Calculated properties

Compound; Symmetry; System; Theory; Remark; Result
α-cristobalite SiO₂(101) with 4.9 Q³ silanols/nm²; -; N atom (bonded to 2 C and Al) of intact adsorbed Al(NMe2)3, coverage 0.61 per nm²; r2SCAN+rVV10; at best metastable, as a reacted form is lower; "nitrogen–carbon bond length 1.45 Å; nitrogen–aluminum bond length 1.81 Å; height above the topmost non-hydrogen atom of the adsorbate-free surface 2.8 Å"
bixbyite In₂O₃; -; complex formed by a carbon atom occupying an oxygen lattice site and a tungsten atom occupying an indium lattice site, charge +3, C1 symmetry, local vibrational mode: the highest of 2 found about its light atoms, mainly a stretch of W-C; PBEsol at r2SCAN's lattice; its lab check passed, but had no case like this; harmonic wavenumber ν̃ 897 cm⁻¹
amorphous InGaZnO4; -; "O atom (of a hydroxyl; neighbours Zn at 2.02 Å (which has 5 O), Zn at 2.08 Å (4 O), In at 2.39 Å (6 O); H at 0.979 Å; 0.98 Å from the defect) at interstitial H (charge +1; as a hydroxyl; nearest metals Zn at 2.4 Å, Zn at 2.5 Å, Zn at 2.5 Å, In at 2.7 Å and Ga at 2.9 Å), 1 eV broadening, energy scale calibrated to ZnO's measured peak"; LAK with a full core hole on r2SCAN geometries; "such values missed their lab check; a learned potential made the glass"; "O K-edge XANES onset energy at σ = 0.25 Mb 533.52 eV; absorption-weighted mean photon energy ⟨E⟩ at the O K edge from 528 to 548 eV 539.26 eV; energy position of peak 1 of 2 in the O K-edge X-ray absorption near-edge structure 535.4 eV; E_peak (O K-edge XAS, 2nd of 2 peaks) 537.4 eV"
gas-phase negative ion formation via e⁻ + ClO₂ → ClO⁻ + O; -; -; PBE0-D3(BJ)//ωB97X-D3(BJ); not checked against measurements; thermochemical threshold at 0 K 0.50 eV
single Cu adatom on hydroxylated α-Al2O3(0001), with 15.3 bridging OH per nm²; -; unreacted with the surface; rev-vdW-DF2; the same calculation in r2SCAN+rVV10 missed its lab check; Eb = E_slab + E_atom − E_slab+atom 0.85 eV
Al3 Pd2; P3̄m1, trigonal; interstitial aluminum; r2SCAN + dilute-defect thermodynamics; not checked against measurements; effective energy of formation of the defect at low temperature, stoichiometric crystal 0.76 eV
amorphous In-Ga-Zn-O (In:Ga:Zn = 3:1:1); -; "O atom (bonded to 3 In; 2.59 Å from the defect) at an O vacancy (charge +2; the missing O was bonded to 2 In and 2 Zn; nearest metals In at 2.0 Å, Zn at 2.3 Å, Zn at 2.3 Å, In at 3.0 Å and Zn at 3.4 Å)"; LAK on r2SCAN geometries; "such values missed their lab check; a learned potential made the glass; includes a lasting rearrangement of the glass"; ¹⁷O QCC (C_Q) 2.81 MHz
the gas-phase dissociation GaH(NMe2)2⁺ → GaH(NMe2) + NMe2⁺; -; -; ωB97M-V//ωB97X-D3(BJ); "not checked against measurements; a ground state's spin is unsure; the ion is taken intact, though it has a lower isomer"; energy of dissociation at 0 K 4.54 eV
cubic GaAs; -; complex formed by a nitrogen atom occupying an arsenic lattice site and an oxygen atom occupying an arsenic lattice site, charge +1, atom: Ga with 1 N at 1.97 Å and 2 As at 2.45 Å, 2.0 Å from the defect; PBEsol ΔSCF on r2SCAN geometries; "such values missed their lab check, which had only other elements; one k-point can split like atoms by about 0.3 eV"; ΔBE(Ga 2p) vs. defect-free bulk 0.93 eV
Bi on Se's site in free-standing monolayer 1T-PtSe2; -; -; rev-vdW-DF2; not checked against measurements; neutral formation energy referenced to solid Bi and solid Se 1.06 eV
amorphous In-Ga-Zn-O (In:Ga:Zn = 4:1:1); -; "O atom (bonded to 2 In and 1 Ga; 2.79 Å from the defect) at an O vacancy (charge 0; the missing O was bonded to 2 In and 1 Ga; nearest metals In at 1.6 Å, In at 1.8 Å, Ga at 2.8 Å, In at 3.2 Å and In at 3.9 Å)"; LAK on r2SCAN geometries; "such values missed their lab check; a learned potential made the glass; includes a lasting rearrangement of the glass"; ¹⁷O QCC (C_Q) -4.00 MHz
In1 La1 Ni2; Pmma, orthorhombic; r2SCAN structure, axes b < a < c; LAK + Boltzmann transport with a constant relaxation time; the same calculation in r2SCAN missed its lab check on Hall coefficients for a constant mean free path; "ordinary Hall effect (OHE) coefficient in a weak a-axis magnetic field at 295 K (negative for electrons) 1.89 ×10⁻¹⁰ m³/C; low-field ordinary Hall constant at 295 K for a field applied along the b direction (positive if hole-like) -4.91 ×10⁻¹⁰ m³/C; normal Hall coefficient at 295 K in a weak magnetic field parallel to c (negative for n-type conduction) 0.093 ×10⁻¹⁰ m³/C; ordinary Hall coefficient R0 in the weak-field limit at 295 K, averaged over directions (negative for electron-like carriers) -0.976 ×10⁻¹⁰ m³/C"
an O vacancy holding one H in amorphous In-Ga oxide (In:Ga = 3:1); -; Fermi level at the conduction band minimum, against ½O2 and ½H2; HSE06 (relaxed in HSE06); "a learned potential made the glass; not checked against measurements; some of its traps are shallow in r2SCAN, and may ionise in a larger cell"; standard deviation of the formation energy over sites, charge state -1 0.54 eV
first transition state in the aqueous cleavage of the Si-C bond of SiF-CH2 at a corner of the cage Si4(CH2)6, whose other corners bear H (a cluster model of SiC) by HF2⁻; -; "3 further explicit waters, etchant at 1 mol/L, associative path; at this point: Si-F forms"; B3LYP-D4/C-PCM; -; "Si-C bond distance (bond to the leaving group) 1.932 Å; magnitude of the imaginary vibrational frequency 131 cm⁻¹; forming Si–F bond distance 2.145 Å; entering group–reaction centre–leaving group angle 172 deg"
m-HfO₂; -; complex formed by a titanium atom occupying a hafnium lattice site and an oxygen vacancy, charge +1, spin 1/2, on the O site with 3 Hf at a mean 2.08 Å, about C1 symmetry, nucleus: Ti with 6 O at 1.96 to 2.28 Å, part of the defect and with the most spin; hybrid DFT (HSE06); "transition-metal guests' couplings missed their lab check; much of the isotropic part may be the PAW potential's error; the orbital term is left out, and may be large"; A_iso(⁴⁷Ti) 25.9 MHz
clean NiAl(110) surface; -; Al atom (bonded to H and N, and to 2 Ni of the surface) of intact adsorbed AlH3(NMe3), coverage 1.08 per nm²; r2SCAN on r2SCAN+rVV10 geometries; -; "ground-state QTAIM charge of Al 2.15 e; Al Bader charge (core-hole state, incl. hole charge) 1.36 e; number of electrons gained by the adsorbate on core-hole formation from Bader analysis, which overestimates the charge transfer 1.53"